formula	space group	case	theory	remark	result
PtPdGe2	Pmc21	(010) surface, 6.3 Å film	PBE	-	work function 4.9 eV
Janus SnSSe	P3m1, No. 156	2D sheet, 3 layers	PBEsol+D3(BJ)+SOC	doubtful	electron affinity 5.8 eV
(100)-oriented orthorhombic Hg2ZnSeTe2 surface	Imm2, No. 44	4.4 Å film	PBE+D3(BJ)	doubtful: it includes the strain energy of another functional's geometry	surface energy 0.3 J/m²
Ni2GeSi	P21/m	(010) surface, 6.7 Å film	PBEsol	-	mean distance to the nearest neighbour 2.264 Å; distance between the film's outermost nuclei 5.220 Å; shortest distance between two atoms 2.231 Å
triclinic Al4In2WO12	P1, No. 1	-	PBEsol	doubtful	hole mass (harmonic mean over directions) 1.464 m_e
cubic ZrNb2	Fd-3m, No. 227	Hf-for-Zr substitution, 12.5% Hf	LDA	-	density of states within about 0.4 eV of the Fermi level 1.530 states/eV per atom
(110)-oriented tetragonal ordered Mg0.5Cd0.25Zn0.25O surface	P4mm, No. 99	11.0 Å film	PBEsol	-	surface energy 0.6 J/m²
MnB2	P6/mmm	neutral Mn vacancy, 24-atom cell, Mn-rich	PBEsol	-	formation energy 1.6 eV
monoclinic ordered Si0.75Ge0.25O2	C2/m, No. 12	-	PBE	-	density 4.624 g/cm³; mean distance to the nearest neighbour 1.794 Å; lattice constant a 8.601 Å; lattice constant b 5.518 Å; lattice constant c 4.312 Å; β of the conventional cell 90.44 °
(001)-oriented rock-salt lanthanum arsenide surface	Fm-3m, No. 225	12.4 Å film	PBEsol	doubtful	density of states within about 0.2 eV of the Fermi level 0.054 states/eV per atom
monoclinic IrWO5	Pm, No. 6	-	LDA	-	calculated band gap 0.0 eV
Au	Fm-3m	Pt substituting for Au, 1 in 27	PW91	doubtful	density of states within about 0.4 eV of the Fermi level 0.222 states/eV per atom